DFT results

When gaseous Mo(CF3)F5⁻ (doublet, anion of: pentafluoro(trifluoromethyl)molybdenum) is calculated with ωB97X-D3(BJ), the lowest Hirshfeld spin population among terminal F ligands on the Mo center is -0.01 and the highest Hirshfeld spin population of any monatomic F ligand on the central Mo atom is 0.07.